1. InAlP2 (P-4m2) doped with germanium to 3.4×10²⁰ cm⁻³ (3.12% of the aluminum sites), ordered alloy, periodically repeated neutral dopants, lattice constants fixed at the undoped r2SCAN values, no SOC: TASK on r2SCAN geometries (remark: not checked against measurements) doping-induced valence band edge shift (aligned at the host cores) -0.006 eV, Bloch character retained by the valence band edge 100 %, germanium character of the valence band edge 0.2 %, exchange splitting of the valence band maximum (minority minus majority spin) 0.011 eV, EC(doped) − EC(undoped) with the host cores aligned -0.010 eV, unfolded weight at the conduction band edge Ec 99 %
2. anatase TiO2 (I41/amd) containing 9.1×10²⁰ cm⁻³ substitutional Ce on Ti sites (3.12% site fraction), non-SOC calculation, ordered array of neutral impurities, host at its undoped r2SCAN lattice constants: TASK on r2SCAN geometries (remark: not checked against measurements) doping-induced valence band edge shift (aligned at the host cores) -0.011 eV, Bloch character retained by the valence band edge 96 %, cerium character of the valence band edge 1.7 %, EC(doped) − EC(undoped) with the host cores aligned 0.041 eV, unfolded weight at the conduction band edge Ec 93 %, projection of the CBM state onto Ce 0.2 %
3. Br-doped wurtzite CdSe (P6₃mc) with 6.25% of the Se sites replaced by Br (1.1×10²¹ cm⁻³), without spin-orbit coupling, r2SCAN+rVV10 cell size and shape kept as before doping, periodically spaced neutral dopants: r2SCAN meta-GGA (remark: not checked against measurements) doping-induced valence band edge shift (aligned at the host cores) -0.052 eV, Bloch character retained by the valence band edge 87 %, bromine character of the valence band edge 0.4 %, EC(doped) − EC(undoped) with the host cores aligned -0.116 eV, unfolded weight at the conduction band edge Ec 99 %, projection of the CBM state onto Br 1.8 %
4. cubic In2O3 (Ia-3) doped with 1.9×10²¹ cm⁻³ Bi (6.25% of the In sites), r2SCAN cell dimensions of the dopant-free crystal, periodic neutral dopants on 6-coordinate sites with O ligands, local point group -3, spin-orbit effects excluded: HSE06 on r2SCAN geometries (remark: not checked against measurements; another form is close in energy, and other methods may prefer it) doping-induced valence band edge shift (aligned at the host cores) -0.058 eV, Bloch character retained by the valence band edge 95 %, bismuth character of the valence band edge 0.3 %